Simulation summary

compound; system; theory; result
WC-type VN; Zn interstitial (Znᵢ); DFT-r2SCAN; "binding energy of a single interstitial Zn atom -9.47 eV; intercalation voltage for one added Zn atom -4.74 V; relaxation volume of one Zn interstitial 17.2 Å³; change in total cell magnetisation on addition of one zinc atom 0.00 μB"
Ruddlesden–Popper KLaTiO₄; neutral vacant O site (VO), O-rich growth conditions; DFT-r2SCAN; formation energy 5.92 eV